Simulation summary

clean Mo(110), band of the antisymmetric W-C stretch of C bonded to O and W (one mode per cell) at the reacting site after the step W(CO)6 → W(CO)5* + CO*, 1.1 nm² cell
functional: rev-vdW-DF2
remark: the product may have lower forms
mean internuclear distance r of the bonds taking part in the stretch: 2.044 Å

molybdenum vacancy near the interface of amorphous SiO2 on monolayer MoS2, 3.1 Å into the monolayer MoS2 from interface 1, at a site bonded to 6 S, Fermi level at the VBM of monolayer MoS2, against bcc Mo
functional: HISS
remark: one site in one model; includes a wider rearrangement of the stack; the carrier is trapped on other atoms nearby; not converged with the cell's size; a hybrid's energy for a metal is a doubtful reference; not checked against measurements
formation energy of the defect with charge q = -3: 12.87 eV

product complex of the gas-phase protolysis Ir(acac)(CO)2 + CH3SH → Ir(CH3S)(CO)2 + Hacac, singlet; Hacac: acetylacetone (enol), acac: acetylacetonate
functional: PW6B95-D3(BJ)//ωB97X-D3(BJ)
remark: not checked against measurements
enthalpy change from the free reactants at 298 K: -6.5 kJ mol⁻¹

amorphous oxide of In and Ga in the atomic ratio 1:5, Ga atom (bonded to 4 O; 3.95 Å from the defect) at an O vacancy (charge 0; the missing O was bonded to 1 In and 2 Ga; nearest metals Ga at 1.3 Å, Ga at 1.4 Å, In at 2.6 Å, Ga at 3.3 Å and In at 3.7 Å)
functional: HSE06 on r2SCAN geometries
remark: such values missed their lab check; a learned potential made the glass
C_Q (e²qQ/h) of ⁷¹Ga: 25.6 MHz

interstitial H near the interface of SiO2 on the polar faces of GaN, 1.5 Å into the amorphous SiO2 from interface 1, the Ga face, (0001), of GaN against SiO2, bonded to 1 O at charge +1, bonded to 1 Ga at charge -1, Fermi level at the VBM of GaN, against H2 molecules
functional: r2SCAN meta-GGA
remark: one site in one model; not checked against measurements
formation energy of the defect with charge q = +1: -2.00 eV
formation energy of the defect with charge q = -1: 1.76 eV

Na-B codoped zincblende ZnO with 4.17% and 4.17% of the cations replaced, respectively, stress-free, one quasi-random Zn44Na2B2O48 cell
functional: r2SCAN+rVV10
crystal volume per cation-sublattice site: 22.91 Å^3

cubic SrTiO3 (Pm-3m) with H on 2.08% of the O sites (1.0×10²¹ cm⁻³), periodic array of neutral dopants, at the undoped r2SCAN lattice, no spin-orbit coupling
functional: LAK on r2SCAN geometries
remark: not checked against measurements
folding-corrected band slope dE/dk at the Fermi surface relative to the undoped band's: 0.95
spectral weight of the unfolded band at the Fermi surface: 98 %
H-derived fraction of the band at the Fermi level EF: 0.0 %
projection of the pristine host band onto the atom the dopant replaces, at the Fermi surface: 0.0 %

perovskite superlattice with BaTiO3 and BaZrO3 layered parallel to the (001) plane, 1 and 1 cation planes in turn, stress-free, space group Amm2, pseudocubic axes a ≤ b, single domain at 0 K and fixed strain
functional: r2SCAN+rVV10 with PBEsol's Born charges and ε∞
remark: this method missed its lab check; the cell is polar, so this may be a frozen ferroelectric's response
out-of-plane εr between E = ±1 MV/cm: 53.4
out-of-plane polarisation induced by a field of 1 MV/cm: 4.64 μC/cm2
stored energy density U at 1 MV/cm along the stacking direction: 2.30 J/cm³